r2SCAN+SOC predicts that Ga2IrTi5 in I4/mmm, #139 has a V/N of 15 Å^3/atom.
PBEsol gives K2CdSiTe4 in I-42m (+3% biaxial strain in the (110) plane) a V/N of 33 Å^3/atom.